We ran HSE06 on r2SCAN geometries on an O atom (bonded to 1 In, 2 Ga and 1 Zn; 3.58 Å from the defect) at interstitial H (charge +1; as a hydroxyl; nearest metals Ga at 2.5 Å, Ga at 2.5 Å, Ga at 3.3 Å, Zn at 3.4 Å and Ga at 3.5 Å) in amorphous In-Ga-Zn oxide (In:Ga:Zn = 1:3:2) (remark: such values missed their lab check; a learned potential made the glass) and found that its ¹⁷O quadrupolar coupling constant C_Q is 3.08 MHz.
When an O atom (bonded to 1 In and 3 Zn; to 1 In and 2 Zn without the defect; 3.37 Å from the defect) at two interstitial H from a split H2 (charge 0; as one H on metal and a hydroxyl; the metals nearest to either H are Zn at 1.9 Å, In at 1.9 Å, Ga at 2.4 Å, In at 2.5 Å and Zn at 3.2 Å) in amorphous InGaZnO4 of low density (4.75 g/cm³) is calculated with LAK on r2SCAN geometries (remark: such values missed their lab check; a learned potential made the glass), the ¹⁷O quadrupolar coupling constant C_Q is -0.89 MHz.